Calculated properties

According to PBEsol, CaAu₂AgZn₂ in P-3m1, trigonal (-3% (0001) biaxial strain, out-of-plane dimension fixed) has a density of states within about 0.2 eV of the Fermi energy of 0.334 states/eV per atom, an energy difference ΔE with respect to the unstrained lattice of 28.21 meV/atom and an average in-plane normal stress (+ tensile, − compressive) of -8.894 GPa.
At the BEEF-vdW level, W₅Ag in Cmmm, orthorhombic ((001) biaxial strain, ε = +1%) shows a density of states within about 0.2 eV of the Fermi energy of 0.920 states/eV per atom, an energy difference ΔE with respect to the unstrained lattice of 4.375 meV/atom and an average in-plane normal stress (+ tensile, − compressive) of 4.061 GPa.
According to TM, YAu₂Si₂ in I4/mmm, tetragonal has a density of states within about 0.2 eV of the Fermi energy of 0.224 states/eV per atom.
According to BLYP, Sr₂Zn₃ in Immm, orthorhombic has a density of states within about 0.2 eV of the Fermi energy of 0.590 states/eV per atom.
According to MS-PBEl, TiAuZn₂ in P4/mmm, tetragonal has a density of states within about 0.2 eV of the Fermi energy of 0.797 states/eV per atom and a mean Fermi velocity ⟨vF⟩ of 4.079 10⁵ m/s.
At the LDA level, CaCd₃ in Pm-3m, cubic shows a density of states within about 0.2 eV of the Fermi energy of 0.574 states/eV per atom and a mean Fermi velocity ⟨vF⟩ of 7.888 10⁵ m/s.
At the r2SCAN level, LaCuAl₂Ga in I4mm, tetragonal ((001) biaxial strain, ε = +3%) shows a density of states within about 0.2 eV of the Fermi energy of 0.294 states/eV per atom, an energy difference ΔE with respect to the unstrained lattice of 13.89 meV/atom and an average in-plane normal stress (+ tensile, − compressive) of 3.814 GPa.
According to optPBE-vdW, WMoSi2 in P21/m has a density of states within about 0.2 eV of the Fermi energy of 0.151 states/eV per atom.
According to PBEsol, RbKO₆ in C2/m, monoclinic has a density of states within about 0.2 eV of the Fermi energy of 1.551 states/eV per atom.
At the N12-SX level, Ba₂SnSbO₆ in Fm-3m, cubic shows a density of states within about 0.2 eV of the Fermi energy of 0.077 states/eV per atom.
According to AM05, PdPt₅ in C2/m, monoclinic has a density of states within about 0.2 eV of the Fermi energy of 1.865 states/eV per atom.
According to HISS, Ru₂ZnP in P4/mmm, tetragonal has a density of states within about 0.2 eV of the Fermi energy of 0.226 states/eV per atom and a mean Fermi velocity ⟨vF⟩ of 8.124 10⁵ m/s.